| Compound | Case | Theory | Shortest Zr–Cl bond distance [Å] | Longest Zr–Cl bond length [Å] | Shortest Zr–OH2 bond length [Å] | Longest Zr–O(H2O) bond [Å] |
|---|---|---|---|---|---|---|
| [ZrCl$_{3}$(H$_{2}$O)$_{4}$]⁺ in aqueous solution | pentagonal bipyramidal, singlet | B3LYP-D4/C-PCM with no outer waters | 2.445 | 2.476 | 2.232 | 2.299 |